Simulation summary

## Ir₂Pt (100) surface (I4/mmm), 9.6 Å film
PBEsol results
electronic DOS in a window of about ±0.2 eV centered on the Fermi energy: 1.404 states/eV per atom

## La4Sc, (110) film, about 8 Å thick ({100} on the underlying cubic axes), with Gd for the outermost La
HSE06 results
electronic DOS in a window of about ±0.2 eV centered on the Fermi energy: 0.922 states/eV per atom
spin polarization near the Fermi level: 28.23 %
largest on-site spin moment: 7.659 μ_B

## Zr₄N₃ (100) surface (I4/mmm), 6.8 Å film
HSE06 results
electronic DOS in a window of about ±0.2 eV centered on the Fermi energy: 0.364 states/eV per atom

## C49 hafnium digermanide (100) surface, 3.8 Å film
HSE06 results
remark: doubtful
electronic DOS in a window of about ±0.2 eV centered on the Fermi energy: 0.300 states/eV per atom